Calculated properties

At the rev-vdW-DF2 level, the band of the scissor of GeH2 bonded to Ge (mixed with the scissor of GeH2 bonded to two Ge; one mode per cell) at the reacting site after the step Ge2H6(g) → Ge2H5* + H* (at the two atoms of one dimer (bare Si and bare Ge)) on clean Si(001)-2×1 (2.4 nm² cell) (remark: not checked against measurements; the product may have lower forms) shows an infrared intensity per cell for polarization perpendicular to the surface of 0.0 km/mol.
At the DFT (PBEsol) level, the band of the symmetric C-H stretch of CH3 bonded to O (one mode per cell) at the reacting site after the step O-H* + SiMe3(OMe) → O-SiMe2(OMe)* + CH4 on Q³ α-cristobalite SiO2(101) surface (4.9 SiOH nm⁻²) (1.6 nm² supercell) (remark: not checked against measurements; the product may have lower forms) shows an infrared intensity per cell for polarization perpendicular to the surface of 23 km/mol.
At the r2SCAN+rVV10 level, the band of the bend of OH bonded to two Hf (the highest in wavenumber of 3 such; one mode per cell) at the reacting site before the step O-H* + O-HfCl3* → (O)2HfCl2* + HCl (earlier: HfCl4 binds at O-H and loses Cl as HCl) on hydroxylated m-HfO2(-111) with 2.3 terminal and 2.3 bridging OH groups per nm² (1.3 nm² supercell) (remark: not checked against measurements) shows an infrared intensity per cell for polarization perpendicular to the surface of 0.9 km/mol.
At the DFT (PBEsol) level, the band of the O-H stretch of OH bonded to Ga (one mode per cell) at the reacting site before the step O-SnMe3* + H2O → O-SnMe2(OH)* + CH4 (earlier: SnMe4 binds at O-H and loses Me as CH4) on OH-terminated amorphous InGaZnO4 (6.9 OH nm⁻²) (1.2 nm² supercell) (remark: not checked against measurements; one small patch, and a learned potential made the glass) shows an infrared intensity per cell for polarization perpendicular to the surface of 7.1 km/mol.
According to DFT (PBEsol), the band of the Si-O stretch of O bonded to three Al and Si (mixed with the symmetric Al-O stretch of O bonded to three Al and Si; one mode per cell) at the reacting site after the step SiMe3(NMe2) → SiMe3* + NMe2* on Al2O3(0001) (α phase, bare surface) (1.4 nm² supercell) (remark: not checked against measurements; other bonds also changed, which the equation doesn't show; the product may have lower forms; less sure, as it couples to atoms that were held) has an infrared intensity per cell for polarization perpendicular to the surface of 130 km/mol.
According to DFT (PBEsol), the band of the Ga-Cl stretch of Cl bonded to Ga (one mode per cell) at the reacting site after the step MoO2Cl2 → MoO2Cl* + Cl* on uncovered GaAs(110) (1.4 nm² supercell) (remark: not checked against measurements; the product may have lower forms) has an infrared intensity per cell for polarization perpendicular to the surface of 5.9 km/mol.
According to r2SCAN+rVV10, the band of the scissor of NH2 bonded to Si (one mode per cell) at the reacting site after the step N-Hf(NH2)(NMe2)2* + NH3 → N-Hf(NH2)2(NMe2)* + HNMe2 (earlier: Hf(NMe2)4 binds at N-H and loses NMe2 as HNMe2, then NH3 replaces the grafted group's NMe2 with NH2, releasing HNMe2) on β-Si3N4(0001) functionalized with NH2 at 6.0/nm² and NH at 6.0/nm² (1.5 nm² supercell) (remark: not checked against measurements; the product may have lower forms) has an infrared intensity per cell for polarization perpendicular to the surface of 1.4 km/mol.
According to HSE06-D3(BJ), the band of the antisymmetric deformation of CH3 bonded to N (mixed with the umbrella of CH3 bonded to N; 17 modes per cell) at the reacting site after the step Hf(NMe2)4 → Hf(NMe2)3* + NMe2* on uncovered AlN(10-10) (0.9 nm² supercell) (remark: not checked against measurements; this method's intensities are noisy here, and weak ones by twofold or more; the product may have lower forms) has an infrared intensity per cell for polarization perpendicular to the surface of 26 km/mol.
At the rev-vdW-DF2 level, the band of the C-H stretch of CH3 bonded to N (the highest in wavenumber of 3 such; 3 modes per cell) at the reacting site after the step O-H* + Hf(NMe2)4 → O-Hf(NMe2)3* + HNMe2 on MgO(111) covered with bridging OH at 13.1 per square nanometre (0.9 nm² supercell) (remark: not checked against measurements; the product may have lower forms) shows an infrared intensity per cell for polarization perpendicular to the surface of 9.0 km/mol.
At the rev-vdW-DF2 level, the band of the C-C stretch of CH bonded to two C and Ru (mixed with the skeletal bend at Ru bonded to two C and 9 Ru; bend of CH bonded to two C and Ru; the 3rd highest in wavenumber of 4 such; one mode per cell) at the reacting site after the step C5H5* → C5H4* + H* (earlier: Cp is adsorbed alone) on bare Ru(0001) (1.0 nm² cell) (remark: not checked against measurements; the product may have lower forms) shows an infrared intensity per cell for polarization perpendicular to the surface of 0.6 km/mol.
At the r2SCAN+rVV10 level, the band of the bend of IrH bonded to 9 Ir (the lower in wavenumber of 2 such; one mode per cell) at the reacting site after the step H2O → OH* + H* (H2O dissociates at a bond to H) on bare Ir(111) (1.0 nm² cell) (remark: not checked against measurements; the product may have lower forms) shows an infrared intensity per cell for polarization perpendicular to the surface of 0.0 km/mol.
At the r2SCAN+rVV10 level, the band of the C-H stretch of CH3 bonded to three Mo (the lower in wavenumber of 2 such; one mode per cell) at the reacting site after the step Pt(MeCp)Me3 → Pt(MeCp)Me2* + Me* on pristine Mo(110) slab (1.1 nm² supercell) (remark: not checked against measurements; other bonds also changed, which the equation doesn't show; the product may have lower forms) shows an infrared intensity per cell for polarization perpendicular to the surface of 0.2 km/mol.
According to rev-vdW-DF2, the band of the rock of CH3 bonded to Si (the higher in wavenumber of 2 such; 3 modes per cell) at the reacting site after the step SiMe3(NMe2) → SiMe3* + NMe2* on bare Rh(111) (1.0 nm² cell) (remark: not checked against measurements; the product may have lower forms) has an infrared intensity per cell for polarization perpendicular to the surface of 46 km/mol.